{"compound": "Sn2Li", "space_group": "P4/mmm", "method": "DFT (r2SCAN)", "formation enthalpy [eV atom⁻¹]": -0.19}